Calculated properties

Within r²SCAN, an O atom (bonded to 2 Ga and 1 Zn at 1.82 to 2.06 Å) in amorphous In-Ga-Zn oxide (In:Ga:Zn = 1:4:1) (defect-free, quenched sample 8) (remark: such values missed their lab check; a learned potential made the glass) is found to have a ¹⁷O quadrupolar coupling constant C_Q of 6.03 MHz and an electric field gradient asymmetry parameter of 0.30.
Within r²SCAN, an O atom (of a hydroxyl; neighbours Ga at 1.87 Å (which has 4 O), Zn at 2.06 Å (4 O), Ga at 2.32 Å (6 O); H at 0.979 Å; 0.98 Å from the defect) at an O vacancy holding two H (charge +2; as one H on metal and a hydroxyl; the missing O was bonded to 2 Ga and 1 Zn; nearest metals Ga at 1.7 Å, Zn at 2.0 Å, Ga at 2.5 Å, Zn at 2.9 Å and Ga at 3.1 Å) in Ga-Zn-O in the amorphous phase (Ga:Zn at. ratio 2:1) (remark: such values missed their lab check; a learned potential made the glass; includes a lasting rearrangement of the glass) is found to have a ¹⁷O quadrupolar coupling constant C_Q of -5.71 MHz and an electric field gradient asymmetry parameter of 0.39.
Within HSE06 on r2SCAN geometries, an O atom (bonded to 3 In; to 4 In without the defect; 1.86 Å from the defect) at interstitial H (charge +1; as a hydroxyl; nearest metals In at 2.4 Å, In at 2.6 Å, In at 2.7 Å, In at 2.9 Å and In at 3.0 Å) in glassy In2O3 (remark: such values missed their lab check; a learned potential made the glass; the sign means little, as η is near 1) is found to have a ¹⁷O quadrupolar coupling constant C_Q of 4.66 MHz.
Within r²SCAN, an O atom (bonded to 1 In and 3 Ga; to 1 In and 2 Ga without the defect; 3.06 Å from the defect) at an O vacancy (charge +2; the missing O was bonded to 3 Ga; nearest metals Ga at 1.9 Å, Ga at 2.2 Å, Ga at 2.8 Å, Ga at 3.0 Å and Ga at 3.3 Å) in In-Ga-O in the amorphous phase (In:Ga at. ratio 1:5) (remark: such values missed their lab check; a learned potential made the glass; includes a lasting rearrangement of the glass) is found to have a ¹⁷O quadrupolar coupling constant C_Q of -2.20 MHz and an electric field gradient asymmetry parameter of 0.77.
An O atom (neighbours Zn at 1.94 Å (which has 4 O), In at 2.05 Å (4 O), In at 2.10 Å (5 O); 3.28 Å from the defect) at an O vacancy holding one H (charge +1; as H on metal; the missing O was bonded to 1 In and 2 Zn; nearest metals Zn at 1.9 Å, In at 1.9 Å, Zn at 2.4 Å, In at 3.4 Å and In at 3.5 Å) in amorphous In-Zn oxide (In:Zn = 2:1) was studied in LAK on r2SCAN geometries (remark: such values missed their lab check; a learned potential made the glass; the sign means little, as η is near 1), where its ¹⁷O quadrupolar coupling constant C_Q equals -3.02 MHz and its electric field gradient asymmetry parameter equals 0.98.
An O atom (bonded to 1 In and 2 Ga at 1.88 to 2.21 Å) in a-InGaZnO (In:Ga:Zn = 2:3:1) (sample 3, generated by quenching, no defect introduced) was studied in r²SCAN (remark: such values missed their lab check; a learned potential made the glass), where its ¹⁷O quadrupolar coupling constant C_Q equals 3.81 MHz and its electric field gradient asymmetry parameter equals 0.50.
Within LAK on r2SCAN geometries, an O atom (bonded to 2 In and 2 Ga; to 2 In and 1 Ga without the defect; 2.73 Å from the defect) at interstitial H (charge -1; as H on metal; nearest metals Zn at 1.8 Å, In at 1.8 Å, In at 2.7 Å, Zn at 3.3 Å and Zn at 3.3 Å) in a-InGaZnO (In:Ga:Zn = 3:2:1) (remark: such values missed their lab check; a learned potential made the glass; usually not the lowest form at this charge; the sign means little, as η is near 1) is found to have a ¹⁷O quadrupolar coupling constant C_Q of -2.63 MHz.
An O atom (bonded to 2 In and 1 Ga; 3.99 Å from the defect) at an O vacancy holding one H (charge +1; as H on metal; the missing O was bonded to 2 In and 1 Zn; nearest metals In at 2.0 Å, Zn at 2.1 Å, In at 2.1 Å, Zn at 2.9 Å and Ga at 3.6 Å) in a-InGaZnO (In:Ga:Zn = 2:1:2) was studied in r²SCAN (remark: such values missed their lab check; a learned potential made the glass), where its ¹⁷O quadrupolar coupling constant C_Q equals 4.25 MHz and its electric field gradient asymmetry parameter equals 0.62.
An O atom (bonded to 1 In and 3 Zn at 1.88 to 2.18 Å) in amorphous In-Ga-Zn oxide (In:Ga:Zn = 5:1:6) (defect-free, quenched sample 5) was studied in r²SCAN (remark: such values missed their lab check; a learned potential made the glass), where its ¹⁷O quadrupolar coupling constant C_Q equals 1.53 MHz and its electric field gradient asymmetry parameter equals 0.62.
Within HSE06 on r2SCAN geometries, an O atom (bonded to 1 In, 1 Ga and 1 Zn; 2.70 Å from the defect) at interstitial H (charge -1; as a hydroxyl; nearest metals Ga at 2.4 Å, Ga at 2.5 Å, In at 3.1 Å, Ga at 3.3 Å and Ga at 3.3 Å) in a-InGaZnO (In:Ga:Zn = 1:2:1) (remark: such values missed their lab check; a learned potential made the glass; metals trap two of the electrons, and in HSE06 such forms are almost never as stable as charge +1; includes a lasting rearrangement of the glass) is found to have a ¹⁷O quadrupolar coupling constant C_Q of 4.70 MHz.
Within r²SCAN, an O atom (bonded to 2 In and 1 Ga; 2.73 Å from the defect) at interstitial H (charge -1; as a hydroxyl; nearest metals Zn at 2.5 Å, Ga at 2.7 Å, In at 2.7 Å, Zn at 2.7 Å and In at 2.9 Å) in a-InGaZnO (In:Ga:Zn = 3:1:1) (remark: such values missed their lab check; a learned potential made the glass; it may ionize in a larger cell; metals trap two of the electrons, and in HSE06 such forms are almost never as stable as charge +1) is found to have a ¹⁷O quadrupolar coupling constant C_Q of 1.94 MHz and an electric field gradient asymmetry parameter of 0.85.
An O atom (bonded to 1 Ga and 2 Zn at 1.81 to 2.10 Å) in Ga-Zn-O in the amorphous phase (Ga:Zn at. ratio 1:2) (sample 4, generated by quenching, no defect introduced) was studied in r²SCAN (remark: such values missed their lab check; a learned potential made the glass), where its ¹⁷O quadrupolar coupling constant C_Q equals -2.67 MHz and its electric field gradient asymmetry parameter equals 0.82.
Within HSE06 on r2SCAN geometries, an O atom (bonded to 2 In and 2 Zn; 3.29 Å from the defect) at interstitial H (charge +1; as a hydroxyl; nearest metals Zn at 2.4 Å, Zn at 2.5 Å, In at 2.7 Å, In at 2.7 Å and Zn at 3.0 Å) in In-Zn-O in the amorphous phase (In:Zn at. ratio 1:2) (remark: such values missed their lab check; a learned potential made the glass) is found to have a ¹⁷O quadrupolar coupling constant C_Q of -1.82 MHz.
An O atom (bonded to 1 In and 2 Ga at 1.87 to 2.05 Å) in amorphous In-Ga oxide (In:Ga = 1:2) (defect-free, quenched sample 5) was studied in HSE06 on r2SCAN geometries (remark: such values missed their lab check; a learned potential made the glass), where its ¹⁷O quadrupolar coupling constant C_Q equals 4.27 MHz.
Within LAK on r2SCAN geometries, an O atom (bonded to 1 Ga and 3 Zn; 3.05 Å from the defect) at an O vacancy holding one H (charge -1; as H on metal; the missing O was bonded to 1 In, 1 Ga and 1 Zn; nearest metals Ga at 1.5 Å, Zn at 1.7 Å, In at 2.3 Å, Zn at 3.0 Å and Zn at 3.3 Å) in low-density amorphous InGaZnO4 (5.24 g/cm³) (remark: such values missed their lab check; a learned potential made the glass; it may ionize in a larger cell; metals trap two of the electrons, and in HSE06 such forms are almost never as stable as charge +1) is found to have a ¹⁷O quadrupolar coupling constant C_Q of 2.57 MHz.
Within LAK on r2SCAN geometries, an O atom (bonded to 4 In; 2.47 Å from the defect) at interstitial H (charge -1; as H on metal; nearest metals In at 1.8 Å, In at 1.9 Å, In at 2.1 Å, Zn at 3.1 Å and In at 3.4 Å) in amorphous In-Zn oxide (In:Zn = 5:1) (remark: such values missed their lab check; a learned potential made the glass; the structure isn't a minimum in HSE06; usually not the lowest form at this charge) is found to have a ¹⁷O quadrupolar coupling constant C_Q of -2.07 MHz.
An O atom (bonded to 3 In and 1 Ga at 1.94 to 2.34 Å) in In-Ga-O in the amorphous phase (In:Ga at. ratio 3:1) (sample 8, generated by quenching, no defect introduced) was studied in r²SCAN (remark: such values missed their lab check; a learned potential made the glass), where its ¹⁷O quadrupolar coupling constant C_Q equals 2.83 MHz and its electric field gradient asymmetry parameter equals 0.54.
Within LAK on r2SCAN geometries, an O atom (bonded to 2 Ga and 1 Zn; 2.67 Å from the defect) at an O vacancy with one H 4.0 Å away (charge +1; as H on metal; the missing O was bonded to 3 Ga; the metals nearest to the vacant site are Ga at 1.7 Å, Ga at 2.1 Å, Ga at 2.4 Å, Ga at 3.0 Å and Ga at 3.4 Å) in amorphous Ga-Zn oxide (Ga:Zn = 5:1) (remark: such values missed their lab check; a learned potential made the glass; includes a lasting rearrangement of the glass) is found to have a ¹⁷O quadrupolar coupling constant C_Q of -5.30 MHz.
An O atom (bonded to 2 In and 1 Ga; 3.44 Å from the defect) at interstitial H (charge +1; as a hydroxyl; nearest metals Zn at 2.4 Å, Zn at 2.5 Å, Zn at 2.7 Å, Zn at 2.8 Å and Ga at 3.1 Å) in amorphous In-Ga-Zn oxide (In:Ga:Zn = 3:1:2) was studied in LAK on r2SCAN geometries (remark: such values missed their lab check; a learned potential made the glass), where its ¹⁷O quadrupolar coupling constant C_Q equals 3.07 MHz.
Within LAK on r2SCAN geometries, an O atom (bonded to 2 Ga and 1 Zn; 3.20 Å from the defect) at an O vacancy (charge 0; the missing O was bonded to 2 Ga and 1 Zn; nearest metals Ga at 1.5 Å, Ga at 1.7 Å, Zn at 2.5 Å, Ga at 3.5 Å and Ga at 3.8 Å) in Ga-Zn-O in the amorphous phase (Ga:Zn at. ratio 1:1) (remark: such values missed their lab check; a learned potential made the glass) is found to have a ¹⁷O quadrupolar coupling constant C_Q of 3.70 MHz.
An O atom (bonded to 1 In and 2 Zn; to 2 In and 2 Zn without the defect; 2.39 Å from the defect) at an O vacancy holding two H (charge +2; as one H on metal and a hydroxyl; the missing O was bonded to 4 In; nearest metals In at 2.2 Å, In at 2.2 Å, In at 2.5 Å, Zn at 3.0 Å and In at 3.1 Å) in a-InGaZnO (In:Ga:Zn = 2:1:3) was studied in HSE06 on r2SCAN geometries (remark: such values missed their lab check; a learned potential made the glass; includes a lasting rearrangement of the glass), where its ¹⁷O quadrupolar coupling constant C_Q equals 4.53 MHz.
Within LAK on r2SCAN geometries, an O atom (bonded to 4 In; 3.40 Å from the defect) at an O vacancy (charge +2; the missing O was bonded to 1 In and 2 Ga; nearest metals Ga at 2.6 Å, In at 2.7 Å, In at 2.9 Å, Ga at 2.9 Å and Ga at 3.5 Å) in In-Ga-O in the amorphous phase (In:Ga at. ratio 2:1) (remark: such values missed their lab check; a learned potential made the glass; includes a lasting rearrangement of the glass) is found to have a ¹⁷O quadrupolar coupling constant C_Q of 2.73 MHz.
An O atom (bonded to 1 In and 3 Zn at 1.97 to 2.13 Å) (the higher in coupling of 2 such) in In-Zn-O in the amorphous phase (In:Zn at. ratio 1:5) (sample 6, generated by quenching, no defect introduced) was studied in r²SCAN (remark: such values missed their lab check; a learned potential made the glass), where its ¹⁷O quadrupolar coupling constant C_Q equals 2.27 MHz and its electric field gradient asymmetry parameter equals 0.44.
An O atom (bonded to 4 Zn; 3.52 Å from the defect) at an O vacancy (charge +2; the missing O was bonded to 1 In and 3 Zn; nearest metals In at 1.9 Å, Zn at 2.2 Å, Zn at 2.6 Å, Zn at 3.0 Å and Zn at 3.3 Å) in In-Zn-O in the amorphous phase (In:Zn at. ratio 1:1) was studied in LAK on r2SCAN geometries (remark: such values missed their lab check; a learned potential made the glass; includes a lasting rearrangement of the glass), where its ¹⁷O quadrupolar coupling constant C_Q equals 2.22 MHz.
Within LAK on r2SCAN geometries, an O atom (bonded to 1 In and 3 Zn; 2.69 Å from the defect) at an O vacancy (charge +2; the missing O was bonded to 3 In and 2 Zn; nearest metals In at 2.3 Å, Zn at 2.5 Å, In at 2.5 Å, Zn at 2.5 Å and In at 2.6 Å) in amorphous In-Ga-Zn oxide (In:Ga:Zn = 4:1:1) (remark: such values missed their lab check; a learned potential made the glass; includes a lasting rearrangement of the glass) is found to have a ¹⁷O quadrupolar coupling constant C_Q of 2.70 MHz.
Within HSE06 on r2SCAN geometries, an O atom (bonded to 2 In and 1 Ga; 3.29 Å from the defect) at an O vacancy with one H 2.1 Å away (charge -1; as H on metal; the missing O was bonded to 2 In and 1 Ga; the metals nearest to the vacant site are Ga at 1.6 Å, In at 2.0 Å, In at 2.2 Å, In at 3.7 Å and Ga at 3.7 Å) in amorphous In-Ga oxide (In:Ga = 1:1) (remark: such values missed their lab check; a learned potential made the glass; it may ionize in a larger cell; metals trap two of the electrons, and in HSE06 such forms are almost never as stable as charge +1) is found to have a ¹⁷O quadrupolar coupling constant C_Q of 3.89 MHz.
Within r²SCAN, an O atom (neighbours Ga at 1.84 Å (which has 4 O), Zn at 1.98 Å (4 O), Zn at 2.06 Å (4 O), Zn at 2.09 Å (4 O); 3.83 Å from the defect) at interstitial H (charge -1; as H on metal; nearest metals Zn at 1.6 Å, Zn at 1.7 Å, Ga at 3.3 Å, Zn at 3.4 Å and Zn at 3.5 Å) in Ga-Zn-O in the amorphous phase (Ga:Zn at. ratio 1:5) (remark: such values missed their lab check; a learned potential made the glass; usually not the lowest form at this charge; includes a lasting rearrangement of the glass) is found to have a ¹⁷O quadrupolar coupling constant C_Q of -2.83 MHz and an electric field gradient asymmetry parameter of 0.57.
Within HSE06 on r2SCAN geometries, an O atom (bonded to 3 Ga; 3.24 Å from the defect) at interstitial H (charge -1; as H on metal; nearest metals Ga at 1.6 Å, Ga at 2.5 Å, Ga at 3.0 Å, Ga at 3.2 Å and Ga at 3.3 Å) in glassy Ga2O3 (remark: such values missed their lab check; a learned potential made the glass; usually not the lowest form at this charge; includes a lasting rearrangement of the glass) is found to have a ¹⁷O quadrupolar coupling constant C_Q of 5.57 MHz.